{"compound": "tetrataenite (FeNi)", "system": "(110) slab, slab thickness = 7.0 Å", "method": "DFT-PBE", "total magnetic moment per atom [μB/atom]": 1.74}